DFT results

Compound  Space group  Theory  Result
MgAg4Ga  P4/mmm  r2SCAN  formation energy per atom -0.04 eV per atom
CrNbSe5  P21/m, #11  r²SCAN+rVV10  net magnetization 0.41 μB/atom
C20H18N4O15P2V4  P-1, #2  r²SCAN+rVV10  formation energy per atom -0.85 eV per atom
Y5AgS8  I-4, #82  r2SCAN  electron eff. mass (ab plane) 1.2 m_0; electron effective mass along [001] 1.5 m_0
Pt12In3Al  P4/mmm, #123  r2SCAN  NN Pt–Al separation 2.73 Å; minimum Pt–Pt interatomic distance 2.73 Å; NN Pt–In separation 2.82 Å
Hf5Sn3N  P63/mcm, #193  r2SCAN  unscreened Drude plasma frequency ħω_p 2.64 eV; minimum unscreened plasma energy over polarizations 2.20 eV; position of the lowest plasmon resonance 16.31 eV; fraction of incident sunlight absorbed by an opaque specimen 50 %; daylight transmittance of a 10 nm film 25 %; bandwidth of hyperbolic dispersion 0.00 eV
Sr3In2As4  C2/c, #15  r²SCAN+rVV10  elastic constant C44 20.5 GPa; elastic constant C55 27.6 GPa; elastic constant C66 27.6 GPa; elastic constant C15 -2.8 GPa; elastic constant C25 -3.1 GPa; elastic constant C35 -6.9 GPa
Na2Rh2GeSe6  C2/m  r2SCAN  conduction-band effective mass 1.10 m_0
Zr3Ni4As4  I-42m, #121  r²SCAN shifted to the HSE06 gap  refractive index perpendicular to the c axis at 589 nm 4.55; n (E ∥ c, λ = 589 nm) 4.35
K2Li2ThTe4  C2/m, #12  r²SCAN+rVV10  m_e* along b 0.43 m_0; electron effective mass along [001] 0.49 m_0
6H-BaTcO3  P63/mmc  r2SCAN  net magnetization 0.00 μB/atom
Rb2Mg2InBr7  I4/mmm, #139  r²SCAN+rVV10  Bader partial charge averaged over Rb sites 0.86 e; Bader partial charge averaged over Mg sites 1.72 e; Bader partial charge averaged over In sites 0.80 e; Bader partial charge averaged over Br sites -0.85 e
Ge14Si15P3  P1, #1  r2SCAN  Bader partial charge averaged over Ge sites -0.11 e; Bader partial charge averaged over Si sites 0.34 e; Bader partial charge averaged over P sites -1.17 e
Ti2Rh2Sn  P4/mbm  r2SCAN  Ti 3d PDOS at E_F (states/eV/Ti atom) 0.33; Rh 4d PDOS at E_F (states/eV/Rh atom) 0.12; Sn 5s PDOS at E_F (states/eV/Sn atom) 0.031; Sn 5p PDOS at E_F (states/eV/Sn atom) 0.097
Fe2Ni3Pd4  C2/m  r2SCAN  avg. Bader vol. (Fe) 10.9 Å^3; avg. Bader vol. (Ni) 11.4 Å^3; avg. Bader vol. (Pd) 15.3 Å^3
Ba2MgIn4Sn3  P-4m2, #115  r2SCAN  absolute value of the nuclear quadrupole coupling constant of magnesium 4.29 MHz; Mg NQR frequency ν_NQR (highest line) 1.29 MHz
Rh2IrAl  I4/mmm, #139  r2SCAN  average interband contribution to Im(ε) in the 800–2500 nm range 52
K3Tl3VBr8  R-3m  r²SCAN+U+rVV10  T_CW -1.3 K
Sr3Ir4In4  I-43m, #217  r2SCAN  real part ε_1 of the complex permittivity for 633 nm light -2.7; imaginary dielectric function ε_2(633 nm) 16
AgBiBr4  P2/m  r²SCAN+rVV10  conduction-band effective mass 0.53 m_0
AgMg2SnSe4  I-42m  r²SCAN+rVV10  net magnetization 0.10 μB/atom
Rh6PtCu  C2/m, #12  r2SCAN  avg. Bader vol. (Rh) 13.9 Å^3; avg. Bader vol. (Pt) 15.5 Å^3; avg. Bader vol. (Cu) 10.4 Å^3
Rb2Li2HfS4  C2/m, #12  r2SCAN  absolute value of the nuclear quadrupole coupling constant of lithium 0.045 MHz; Li NQR frequency ν_NQR (highest line) 0.023 MHz; electric field gradient V_zz at Hf -13.1 ×10²¹ V/m²; electric field gradient asymmetry η at the hafnium nucleus 0.62; absolute value of the nuclear quadrupole coupling constant of hafnium 1067 MHz; Hf NQR frequency ν_NQR (highest line) 219 MHz
BaPd2Ge2  Cmcm, #63  r2SCAN  elastic constant C11 131 GPa; elastic constant C12 57.2 GPa; elastic constant C13 14.6 GPa; elastic constant C22 111 GPa; elastic constant C23 41.5 GPa; elastic constant C33 71.1 GPa
BaBAsO5  P3121, #152  r2SCAN  effective hole mass parallel to the ab plane 37 m_0; hole effective mass along the c axis 0.69 m_0
Sc2Ni3CuSi4  P-4m2  r2SCAN  400–700 nm absorption cross section per volume of a sphere in water in the small-particle limit 16 μm²/μm³; 700–1350 nm absorption cross section per volume of a sphere in water in the small-particle limit 8.3 μm²/μm³
Cs2Rb4Be2O5  C2/m, #12  r2SCAN  m_e* (DOS) 0.39 m_0; effective density of states in the conduction band at 300 K 6.2e+18 per cm³; CB1–CB2 separation 1.19 eV; effective mass of holes 14 m_0; m_dh* 11 m_0; hole effective density of states (Nv) at 300 K 9e+20 per cm³
MgAgAs-type ScAuSn  -  r2SCAN  band gap pressure coefficient 5.7 meV/GPa; computed band-gap deformation potential dE_g/d ln V -0.58 eV; computed derivative of the smallest direct gap with respect to ln V -2.56 eV; bulk modulus B 101 GPa
BaIrAgGa2  P4/mmm, #123  r2SCAN  shear elastic modulus 29.0 GPa; modulus of elasticity in tension 77.6 GPa; Poisson ratio (ν) 0.34; crystallographic density D_x 7.88 g cm⁻³; bulk modulus B 78.6 GPa; universal anisotropy index A^U 14
Ag15In4Sb  P4/mmm, #123  r2SCAN  unscreened Drude plasma frequency ħω_p 6.81 eV; minimum unscreened plasma energy over polarizations 6.05 eV; negative of the ratio of the real to the imaginary part of the permittivity at 633 nm 2.2; fraction of incident sunlight absorbed by an opaque specimen 18 %; daylight transmittance of a 10 nm film 37 %; bandwidth of hyperbolic dispersion 0.00 eV
KSn2VF8  P-1  r²SCAN+U+rVV10  hole effective density of states (Nv) at 300 K 1.1e+21 per cm³; separation of the two highest valence bands in the VBM spin channel 0.17 eV; depth of the opposite-spin valence-band top below the VBM 0.49 eV
Rb4Tc6S13  C2/c, #15  r2SCAN  computed minimum direct band gap 1.18 eV